PBE+D3(BJ) predicts that Hf₂SnS₆ in P3̄m1, trigonal has a density of 5.638 g/cm³, a mean distance to the nearest neighbour of 2.550 Å, a lattice constant a of 3.620 Å, a lattice constant c of 17.34 Å and a mean distance from the S site to its 3 nearest neighbours of 2.550 Å.
DFT (PBEsol) predicts that CoNiO₂ in P4/mmm, tetragonal (remark: not the ground state) has a density of 7.041 g/cm³, a mean distance to the nearest neighbour of 2.046 Å, a lattice constant a of 2.894 Å, a lattice constant c of 4.215 Å and a mean distance from the Co site to its 6 nearest neighbours of 2.067 Å.
DFT (PBEsol) predicts that Nb₃VC₄ in Pm3̄m, cubic has a density of 7.445 g/cm³, a mean distance to the nearest neighbour of 2.192 Å, a lattice constant a of 4.384 Å and a mean distance from the Nb site to its 6 nearest neighbours of 2.192 Å.
DFT (PBEsol) gives BeZnO₂ in C2/m, monoclinic a density of 4.319 g/cm³, a mean distance to the nearest neighbour of 1.662 Å, a lattice constant a of 5.141 Å, a lattice constant b of 10.74 Å, a lattice constant c of 4.467 Å and a β of the conventional cell of 95.83 °.
DFT (PBE) gives ZrSiN₂O in Cm, monoclinic a density of 3.721 g/cm³, a mean distance to the nearest neighbour of 1.786 Å, a lattice constant a of 5.544 Å, a lattice constant b of 9.889 Å, a lattice constant c of 5.394 Å and a β of the conventional cell of 99.66 °.
DFT (PBEsol) gives MgCaO₂ in P3m1, trigonal a density of 2.739 g/cm³, a mean distance to the nearest neighbour of 2.044 Å, a lattice constant a of 3.524 Å, a lattice constant c of 21.73 Å and a mean distance from the Ca site to its 4 nearest neighbours of 2.190 Å.
DFT (PBE) predicts that TiFe₃B₄ in Pm, monoclinic has a density of 6.173 g/cm³, a mean distance to the nearest neighbour of 1.975 Å, a lattice constant a of 4.226 Å, a lattice constant b of 2.968 Å, a lattice constant c of 5.550 Å and a β of the conventional cell of 91.55 °.
DFT-LDA predicts that ordered Cd₀.₅Hg₀.₅S in P4̄m2, tetragonal has a density of 6.466 g/cm³, a mean distance to the nearest neighbour of 2.498 Å, a lattice constant a of 4.096 Å, a lattice constant c of 5.773 Å and a mean distance from the S site to its 4 nearest neighbours of 2.505 Å.